Co8 Ni3 Rh5 (P3m1), Fe dopant on a Co site (site 4 of 8), Fe doping level: 12.5% | r²SCAN | near-Fermi-level density of states (DOS, window half-width ≈ 0.4 eV) 0.974 states/eV per atom | spin polarization near the Fermi level -41.16 % | total magnetic moment per cell 20.08 μB | maximum site-projected spin moment 3.027 μB
Ag1 Au2 In1 Sb2 (P-4m2), Li dopant on an Ag site, 1 of 4 replaced | PET-OMAD-S (machine-learned potential) | ΔE_sub -1.39 eV
ordered Zr0.25Ti0.75Te3 (Cm) | r²SCAN (remark: doubtful: it includes the strain energy of another functional's geometry) | ΔE_mix vs. P21/m ZrTe3 and P21/m TiTe3 6.378 meV/atom
Hg6 Se1 Te5 (P2), Cl dopant on a Te site (site 1 of 3), 1 of 10 replaced | r2SCAN+SOC (remark: doubtful: it includes the strain energy of another functional's geometry) | ΔE_sub -0.16 eV
Ba3 Ir1 O6 (C2/m), (010)-oriented surface, film thickness 9.0 Å | r²SCAN (remark: not the ground state) | net spin moment 0.29 μB/atom
ordered ScSn2.5Ge0.5 (Amm2) | MVS | near-Fermi-level density of states (DOS, window half-width ≈ 0.4 eV) 0.315 states/eV per atom
Al1 As4 Ga1 In2 (R3m), neutral Al antisite on the In site (site 1 of 2), 32-atom supercell | r²SCAN | mean outward displacement of first-shell atoms from the defect site -0.129 Å | max. displacement of host atoms 0.141 Å
Ba1 La1 O6 Ti2 (P4/mmm), Hf dopant on a Ba site, 1 of 4 replaced | r²SCAN | ΔE_sub 5.10 eV